Simulation summary

Sr<sub>2</sub>MnCrN<sub>4</sub> (strontium manganese chromium nitride) [Pmmn] was studied in r²SCAN, where its electron mass (along b) equals 0.77 m_e, its electron mass (along a) equals 1.6 m_e and its electron mass (along c) equals 7.0 m_e.
Ca<sub>2</sub>SeBr<sub>2</sub> [P-3m1] was studied in r2SCAN+rVV10, where its electron mass (in the ab plane) equals 0.52 m_e and its electron mass (along c) equals 1.1 m_e.